Computed values

At the r2SCAN+rVV10 level, Cu_3 on single-layer WSe2 (minimum-energy surface-parallel geometry) shows a shortest Cu-Cu distance within the cluster of 2.27 Å, a shortest distance to a surface Se atom of 2.32 Å, a net Bader charge on the cluster of 0.34 e, a net Hirshfeld spin moment on the cluster of 0.3 μB and an adhesion energy against the free cluster frozen in this shape (positive if bound) of 1.92 eV. At the r2SCAN-D4//ωB97X-D3(BJ) level, gaseous SiH(NHtBu) (name: (tert-butylamido)hydridosilicon) (remark: not checked against measurements; more diffuse functions might bind the anion more; the ion is at best metastable) shows an adiabatic electron affinity of 0.20 eV and an anion vertical detachment energy of 0.38 eV.